DFT results

PBE gives S3SeSnZr (P3m1) (+1.5% uniaxial deformation along [1-100]) a calculated band gap of 0.37 eV. PBE gives MnFePd3Ni3 (Amm2) (+1.5% uniaxial strain along [010]) a volume of 13.2 Å³/atom.